Computed values

| Formula | Symmetry | Case | Method | Volume [Å³/atom] |
|---|---|---|---|---|
| LiSc2Ga2 | P4/mbm | biaxially strained by -1.2% in the (100) plane | PET-OMat-S (machine-learned potential) | 19 |